Calculated properties

the aqueous reaction NH2OH + Zn(OH)(OZn(OH)(H2O)2)(H2O)2 → Zn(OH)(ONH2)(H2O)2 + Zn(OH)2(H2O)2, undissociated molecules at 1 mol/L in pure water, no explicit solvent by ωB97M-V/C-PCM//B3LYP-D4 (remark: checked against only a few measurements) => free energy of reaction ΔG$_{r}$ (T = 25 °C) 72.7 kJ/mol
CH$_{3}$C(O)OOH + Si(OH)$_{3}$(CH$_{2}$SiH$_{3}$) → CH$_{3}$COOH + Si(OH)$_{3}$(OCH$_{2}$SiH$_{3}$) (in water), solutes in molecular (undissociated) form, 1 M in pure water, implicit solvation only by r2SCAN-D4/SMD//B3LYP-D4 (remark: checked against only a few measurements) => free energy of reaction ΔG$_{r}$ (T = 25 °C) -297.3 kJ/mol
formation of Sc(OH)$_{2}$(NH$_{2}$)(H$_{2}$O) and Sc(OH)$_{3}$(H$_{2}$O) from H$_{2}$O and Sc(OH)$_{2}$(NHSc(OH)$_{2}$(H$_{2}$O))(H$_{2}$O) in aqueous solution, solutes in molecular (undissociated) form, 1 M in pure water, implicit solvation only by ωB97M-V/SMD//B3LYP-D4 (remark: checked against only a few measurements) => free energy of reaction ΔG$_{r}$ (T = 25 °C) -48.1 kJ/mol, electronic energy change of the reaction -24.0 kJ/mol
H$_{2}$O$_{2}$ + SiH(OH)(SiH$_{3}$)$_{2}$ → H$_{2}$O + SiH(OH)(SiH$_{3}$)(OSiH$_{3}$) (in water), solutes in molecular (undissociated) form, 1 M in pure water, implicit solvation only by ωB97M-V/SMD//B3LYP-D4 (remark: checked against only a few measurements) => free energy of reaction ΔG$_{r}$ (T = 25 °C) -527.4 kJ/mol, electronic energy change of the reaction -545.0 kJ/mol
the aqueous reaction H3PO4 + Si(OH)3(OSiF3) → Si(OH)3(OP(O)(OH)2) + SiF3(OH), undissociated molecules at 1 mol/L in pure water, no explicit solvent by r2SCAN-D4/SMD//B3LYP-D4 (remark: checked against only a few measurements) => free energy of reaction ΔG$_{r}$ (T = 25 °C) 7.5 kJ/mol
H$_{2}$O + SiH(OH)$_{2}$(SiH$_{3}$) → SiH(OH)$_{3}$ + SiH$_{4}$ (in water), solutes in molecular (undissociated) form, 1 M in pure water, implicit solvation only by ωB97M-V/SMD//B3LYP-D4 (remark: checked against only a few measurements) => free energy of reaction ΔG$_{r}$ (T = 25 °C) -132.4 kJ/mol, electronic energy change of the reaction -118.3 kJ/mol
aqueous HF + Sn(OH)$_{3}$(OSnF(OH)$_{2}$) reaction that gives SnF$_{2}$(OH)$_{2}$ + Sn(OH)$_{4}$, solutes in molecular (undissociated) form, 1 M in pure water, implicit solvation only by r2SCAN-D4/SMD//B3LYP-D4 (remark: checked against only a few measurements; the continuum hydrates HF too weakly) => free energy of reaction ΔG$_{r}$ (T = 25 °C) -27.3 kJ/mol
the aqueous reaction NH3 + Si(OH)2(OSiH3)2 → Si(OH)2(NH2)(OSiH3) + SiH3(OH), undissociated molecules at 1 mol/L in pure water, no explicit solvent by DLPNO-CCSD(T)/CBS//B3LYP-D4 plus ωB97M-V/SMD solvation (remark: checked against only a few measurements) => free energy of reaction ΔG$_{r}$ (T = 25 °C) 53.1 kJ/mol